Calculated properties

According to r2SCAN molecular dynamics, the recoil ejection of HfCl from the surface of monoclinic HfO2(-111), starting from the bare surface, with 2 Cl put in place of O at 0.8 per nm² (kick along the outward normal to the group HfCl as a whole with ligands that it shared with its neighbours, which has 6 Hf-O and 1 Cl-Hf bonds to the surface and whose Hf lies 2.45 Å below the highest atom, 1.31 nm² cell at 0 K, one trajectory after a recoil of 19.76 eV, the departing fragment being the kicked atoms with any ligands that hung on them, less any that have broken away) has a maximum restoring force on the departing fragment of 6.37 eV/Å and a height gained by the departing fragment at the maximum pull-back force of 0.66 Å.

At the DD-PBE0 on HSE06 geometries level, Ge at the Zr position paired with a vacant O site in monoclinic ZrO2 (P2_1/c, monoclinic) (charge -1, spin 1/2, on the O site with 3 Zr at a mean 2.09 Å, about C1 symmetry, nucleus: O with 3 Zr at 2.07 to 2.13 Å, 2.69 Å from the atom with the most spin) shows an isotropic part of the ¹⁷O hyperfine tensor of -26.1 MHz, a uniaxial hyperfine constant b of the oxygen-17 nucleus (A∥ = a + 2b) of -3.39 MHz, an electric quadrupole interaction constant eQV_zz/h of O-17 of 0.87 MHz and a N↑ − N↓ in the atom's Voronoi cell of 0.031 electrons.

At the RPBE ΔSCF on r2SCAN+rVV10 geometries level, a surface Ni atom (bonded to 4 Si, and to 2 C of the adsorbate; 0.1 Å above the adsorbate-free surface's top heavy atom) beside intact adsorbed CoCp2 on bare (010) surface of NiSi (space group Pnma, b < a and b < c) (coverage 0.89 per nm²) (remark: its lab check passed, but had no case like this; the thin slab distorts; the surface is metastable, as it has a lower form; partly dissociated, with a bond stretched by over 18%; its calibration, in a metal, may not carry over; a bond of the surface opens) shows a BE(Ni 2p3/2) relative to the Fermi edge with single-line experimental calibration of 852.94 eV.

At the HSE06 + transition-state theory with r2SCAN prefactors level, O-site vacancy in amorphous quaternary In–Sn–Zn–O, In:Sn:Zn = 3:1:2 (mean over sites) (remark: a learned potential made the glass; not checked against measurements) shows a common logarithm of the vacancy jump frequency in s⁻¹ over the lowest barrier, charge state +2, at 100 °C of 4.2.

According to r²SCAN, Al at the Si position paired with Zr at the Si position in quartz (SiO2) (P3_221, trigonal) (net spin 2 μB at charge +1 and 1 μB at charge 0, in a metastable form at charge 0) (remark: it has rearranged away from the named sites; the same atoms are lower as another defect; one charge would lose its carrier to a band; this method missed its lab check) has a trap level Et − Ev (0/+) of -0.58 eV and a trap depth Ec − Et (0/+) of 7.18 eV.

At the transition-state theory on rev-vdW-DF2//r2SCAN+rVV10 level, the reaction H2O(g) + CH3* → OH* + CH4(g) (exchange with a surface group; the molecule's H atom bonds to the surface group's C atom, and the rest of the molecule stays on the surface) at a surface Ga atom on (0001) surface of GaN, hydrogen-terminated away from the reaction site (H on three top atoms in four, a neighbouring Ga bears H, 1.05 nm² cell) (remark: not checked against measurements) shows a lg(r/s⁻¹) per free surface site, gas → TS, 1 Torr, 700 °C of 4.0, a lg(r/s⁻¹) per free surface site, gas → TS, 1 Torr, 900 °C of 3.7, a lg(r/s⁻¹) per free surface site, gas → TS, 1 Torr, 1100 °C of 3.6, a log₁₀ of the first-order rate constant for reaction from the adsorbed state, in s⁻¹, at 700 °C of 9.2, a log₁₀ of the first-order rate constant for reaction from the adsorbed state, in s⁻¹, at 900 °C of 9.8 and a log₁₀ of the first-order rate constant for reaction from the adsorbed state, in s⁻¹, at 1100 °C of 10.2.

According to HSE06 on r2SCAN geometries, an In atom (bonded to 6 O; 2.98 Å from the defect) at interstitial H (charge +1; as a hydroxyl; nearest metals Ga at 2.3 Å, Ga at 2.6 Å, In at 2.6 Å, In at 3.0 Å and Ga at 3.0 Å) in amorphous indium gallium zinc oxide with an atomic ratio of In:Ga:Zn = 2:3:1 (remark: such values missed their lab check, which had only other elements; a learned potential made the glass) has a ¹¹⁵In quadrupolar coupling constant C_Q of -325 MHz.

At the BEEF-vdW on rev-vdW-DF2 geometries level, an ordered monolayer of the sulfonic acid C4H10O3S (R-SO3H → RSO3* + ½ H2, R = butyl) on pristine Pt(111) (3.75 molecules per nm², 1 per cell) (remark: this kind of calculation missed its lab check; such changes were mostly too negative) shows a work function shift relative to the uncoated surface of -0.06 eV.

According to LAK on r2SCAN geometries, a Zn atom (neighbours O at 1.92, 1.94, 1.99 and 2.05 Å; nearest metal Zn at 2.72 Å; 4.99 Å from the defect) at an O vacancy holding one H (charge 0; as H on metal; the missing O was bonded to 1 Ga and 3 Zn; nearest metals Ga at 1.7 Å, Zn at 2.0 Å, Zn at 2.8 Å, Zn at 3.1 Å and Ga at 3.5 Å) in a-GaZnO (Ga:Zn = 1:2) (remark: a learned potential made the glass; the structure isn't a minimum in HSE06; it may ionize in a larger cell; this form is never the stable one in HSE06) has a local s spin magnetization inside the PAW sphere of 0.004 electrons, an α minus β p-electron population in the atom's PAW sphere of 0.001 electrons and a d component of the site-projected spin magnetisation (PAW sphere) of 0.001 electrons.

According to rev-vdW-DF2, the reaction Ni(CH2CHCH2)(Cp)* → Ni(CH2CCH2)(Cp)* + H* on Si-terminated NiSi2(111) precovered with 5.2 H per nm² (1.15 nm² cell) (remark: this method missed its lab check on clean surfaces' barriers; the saddle is mainly another motion than the bond's breaking; the clean surface's value is doubtful) has a TS energy shift, covered minus clean surface, gas-referenced of 0.49 eV.

At the r²SCAN level, the F interstitial in B-Nb2O5 (remark: the guest may have taken a host atom's site) shows a shortest F–Nb bond length, q = +4 of 2.04 Å, a shortest F–Nb bond length, q = +3 of 2.05 Å, a shortest F–Nb bond length, q = +2 of 2.06 Å and a shortest F–Nb bond length, q = +1 of 2.04 Å.

At the rev-vdW-DF2//r2SCAN+rVV10 level, the reaction O-H* + Si2Cl6 → O-Si(SiCl3)Cl2* + HCl (first ligand exchange; SiCl3 = trichlorosilyl) on 4H-SiC(0001) with every top-layer Si capped by one OH (0.98 nm² cell) (remark: r2SCAN+rVV10 missed its lab check on barriers; on the hexagonally stacked one of this polytype's two terraces) shows an activation energy from the adsorbed state of 1.62 eV, an ETS relative to the separated reactants of 1.15 eV, an Ea,rev (from adsorbed products) of 1.42 eV and an overall barrier for reaction and desorption, taken as the largest uphill energy difference from any earlier to any later state of 1.62 eV.

At the HSE06 on r2SCAN geometries level, a metal with a share of the trapped electrons at interstitial H (charge -1; with two electrons trapped on metals) in amorphous In-Zn oxide (In:Zn = 5:1) (remark: such values missed their lab check, which had only other elements; a learned potential made the glass; most sites may ionize in a larger cell; some sites aren't minima in HSE06; most sites include a lasting rearrangement of the glass; most sites are probably less stable than at charge +1) shows a mean absolute ¹¹⁵In NQCC (C_Q) for the 14 sites with 5 O in the first coordination shell of 251 MHz.

According to binary-encounter-Bethe (BEB) theory on G0W0 levels//ωB97X-D3(BJ), gaseous AlH3(SMe2) (name: (dimethyl sulfide)trihydridoaluminium) (remark: this method missed its lab check) has a maximum total electron ionization cross section σ_max of 14.5 Å².

At the DD-RSH-CAM level, W at the Be position in wurtzite BeO shows a shortest W–O bond length, q = +1 of 1.87 Å, an off-center displacement of W (charge state +1) of 0.31 Å, a shortest W–O bond length, q = 0 of 1.97 Å, an off-center displacement of W (charge state 0) of 0.39 Å, a shortest W–O bond length, q = -1 of 1.96 Å and an off-center displacement of W (charge state -1) of 0.59 Å.

At the TASK level, interstitial O near the interface of Al2SiO5 on GaN(0001) (1.3 Å into the GaN from interface 2, the N face, (000-1), of GaN against Al2SiO5, bonded to 4 Ga at charge +2, bonded to 3 Ga at charge -2) (remark: one site in one model; a metastable level in HSE06; the same calculation in HSE06 missed its lab check) shows a (+1/0) charge transition level above the VBM of GaN of 0.63 eV.

According to r²SCAN, Al on Ga's site next to a vacancy of Ga in InGaZnO4 (P2/m) (Ga and Zn ordered in rows, charge -3, C1 symmetry, local vibrational mode: the 2nd highest of 2 found about its light atoms, mostly of atoms other than the defect's Al) (remark: its lab check passed, but had no case like this; may lie within the host's longitudinal optical band) has a vibrational frequency in the harmonic approximation of 713 cm^-1.

According to RPBE, 4-atom In cluster on the Ag(111) surface (unreacted with the surface) (remark: the same calculation in r2SCAN+rVV10 missed its lab check; a larger cell may hold a lower, longer shape) has a flat-lying to heaped or upright conversion energy of 0.45 eV.

At the rev-vdW-DF2 level, the band of the Si-F stretch of F bonded to Si (mixed with the antisymmetric Si-N stretch of NH bonded to two Si; motion of the slab's own bonds; 9 modes per cell) on β-Si3N4(0001) with 6.0 F and 6.0 NH per nm² (1.5 nm² cell) (remark: not checked against measurements) shows an integrated IR absorption intensity per cell, polarised along the surface normal of 270 km/mol.

At the r2SCAN ΔSCF on r2SCAN+rVV10 geometries level, a C atom (bonded to 3 H and Al, and to W of the surface) of intact adsorbed AlMe2Cl on pristine W(110) (coverage 0.88 per nm²) (remark: not checked against measurements; at best metastable, as a reacted form is lower) shows a vacuum-referenced C 1s BE shift (adsorbate-free substrate's work function added) from the vapor-phase Me2AlCl value for C with bonds to 3 H and Al of -1.67 eV, an initial-state part of the C 1s shift (relative to C bonded to 3 H and Al in gaseous AlMe2Cl, after adding the adsorbate-free surface's work function) of 1.30 eV and a final-state (screening) part of the C 1s shift (relative to C bonded to 3 H and Al in gaseous AlMe2Cl, after adding the adsorbate-free surface's work function) of -2.97 eV.

According to r2SCAN on r2SCAN+rVV10 geometries, a vacuum-separated Hf0.5Zr0.5O2 (111) slab containing 6 cation planes and constructed from the non-centrosymmetric orthorhombic structure (space group Pca2_1) (polar axis c, Hf and Zr in alternate planes, with 1 × (OH⁻ added on the positive face and H⁺ added on the negative face), doped with 2 N for O and 1 O vacancy per 45 Å² cell, dopants in the middle layers) (remark: not checked against measurements; sensitive to the arrangement of H; its sign can depend on which middle layer the dopants took) has a change in vacuum-level offset upon doping (positive-polarization face minus negative-polarization face) of 0.10 eV.

At the HSE level, Ge at the La position paired with N at the O position in A-La2O3 (charge +3, spin 1/2, on the O site with 4 La at a mean 2.39 Å, about C1 symmetry, nucleus: N with 1 O at 1.35 Å, 1 Ge at 1.91 Å and 2 La at 2.71 to 2.86 Å, part of the defect and with the most spin) shows a ¹⁴N isotropic hyperfine coupling constant of 28.0 MHz, an axial part b of the ¹⁴N hyperfine interaction (A∥ = a_iso + 2b) of 33.0 MHz, a N↑ − N↓ in the atom's Voronoi cell of 0.637 electrons, an integrated s spin density inside the atomic PAW sphere of 0.018 electrons and a net p-electron spin within the atom's projector augmented-wave sphere of 0.418 electrons.

According to RPBE, a single Ta atom adsorbed on Mo(110) at a biaxial strain of −1.5% (remark: the same calculation in r2SCAN+rVV10 missed its lab check on metal adatoms) has an E_ads (vs. isolated atom, negative = bound) of -6.356 eV.

At the harmonic transition-state theory on optB88-vdW//rev-vdW-DF2 level, the reaction H2* → 2 H* on Al-terminated γ-TiAl(110) precovered with 7.3 I per nm² (1.37 nm² cell) (remark: the same calculation in rev-vdW-DF2 missed its lab check on clean surfaces' barriers; the surface itself rearranges; the layer rearranges into a lower form than its reference; an adsorbed state may be short-lived; counts from the reactant's rearranged layer; the search may have missed a lower arrangement of the layer; may include a further rebuilding of the surface; the saddle is mainly another motion than the bond's breaking) shows a log10(k1/s⁻¹), forward step, T = 200 °C of 1.0, a log10(k1/s⁻¹), forward step, T = 300 °C of 2.6, a log10(k1/s⁻¹), forward step, T = 400 °C of 3.7 and a 300 °C reverse rate constant per site at unit coverages, log10(k/s⁻¹) of -9.1.

At the optB88-vdW//rev-vdW-DF2 level, CH3 adsorbed on a (10-15) ruthenium surface already carrying 1.8 ethylcyclopentadienyl ligands per square nanometer (1.69 nm² cell) (remark: the same calculation in rev-vdW-DF2 missed its lab check on clean surfaces; the clean surface's cell may differ in width) shows a change in adsorption energy relative to the clean surface (positive = weaker binding) of 0.15 eV.

According to r²SCAN, an O atom (bonded to 2 Ga and 1 Zn; 3.17 Å from the defect) at interstitial H (charge -1; as a hydroxyl; nearest metals Zn at 2.2 Å, Ga at 2.6 Å, Ga at 2.7 Å, Ga at 2.8 Å and Ga at 2.9 Å) in a-GaZnO (Ga:Zn = 5:1) (remark: such values missed their lab check; a learned potential made the glass; metals trap two of the electrons; includes a lasting rearrangement of the glass) has a ¹⁷O QCC (C_Q) of 5.98 MHz and a quadrupolar asymmetry parameter ηQ of 0.70.

According to HSE, Cu on Ga's site with added H near the interface of amorphous SiO2 on amorphous InGaZnO4 (2.8 Å into the amorphous InGaZnO4 from interface 1) (remark: one site in one model) has a total spin magnetisation in charge state +2 of 1 μ_B and a largest atomic Hirshfeld spin population, on Cu, charge state +2 of 0.75 μ_B.

According to GGA-PBEsol, layered hexagonal (held flat) AlN with Mg on 12.5% of the cation sites and Hf on 12.5% of the cation sites, with the dopants confined to every second basal plane (stress-free, Al36Mg6Hf6N48 cell) (remark: the same calculation in HSE06 missed its lab check) has a calculated band gap (counting any defect levels) of 1.52 eV.

At the optB88-vdW//rev-vdW-DF2 level, the reaction 4 HfCpCl3(g) + 4 SiH2I2(g) → HfSi2(s) + 3 HfCl4(g) + 2 SiI4(g) + 10 C2H2(g) + 4 H2(g) (remark: this method missed its lab check, putting depositions too far uphill) shows a reaction energy (electronic) of 24.26 eV, a reaction free energy at 200 °C with each gas at 1 bar of 15.44 eV, a reaction free energy at 300 °C with each gas at 1 bar of 13.83 eV and a reaction free energy at 400 °C with each gas at 1 bar of 12.21 eV.

At the r2SCAN on HSE06 geometries level, Fe at the Ga position paired with Li at the Ga position in beta-Ga2O3 (charge 0, spin 5/2, on the Ga site with 4 O at a mean 1.84 Å and the Ga site with 6 O at a mean 2.00 Å, about C1 symmetry, nucleus: O with 2 Ga at 1.83 to 1.98 Å and 1 Fe at 1.94 Å, 1.94 Å from the atom with the most spin) (remark: in a test radical the isotropic part was over 25% off the all-electron value) shows an isotropic part of the ¹⁷O hyperfine tensor of -14.8 MHz and a uniaxial hyperfine constant b of the oxygen-17 nucleus (A∥ = a + 2b) of -1.87 MHz.

According to rev-vdW-DF2, an ordered monolayer of the carboxylic acid C11H5F17O2 (R-COOH → RCOO* + ½ H2, R = 1H,1H,2H,2H-perfluorodecyl) on pristine Ti(0001) (2.25 molecules per nm², 1 per cell) (remark: not checked against measurements; r2SCAN+rVV10's magnetism here may be an artefact) has a Φ_bare of 4.57 eV.

According to RPBE, Cr at the coincidence interface of Rh(111) with O-terminated α-quartz SiO2(0001) (one solute atom per 0.81 nm², matched at 13:4 surface cells, rotated by 13.9°, SiO2 strained by -1.5% and -1.5%) (remark: the same calculation in r2SCAN missed its lab check; an idealized interface, with no sites tried inside the SiO2; the fracture surfaces are metastable; the bare oxygen-rich face may have a lower form) has a Rice-Wang strengthening energy per solute atom (positive = strengthening, negative = embrittling), solute remaining on the Rh surface of 1.92 eV.